DFT results

an AlCu2Sc3(101) slab (P4/mmm, No. 123) (thickness t = 12.3 Å) was studied in r²SCAN, where its electronic density of states near the Fermi level (within about 0.2 eV) equals 0.715 states/eV per atom.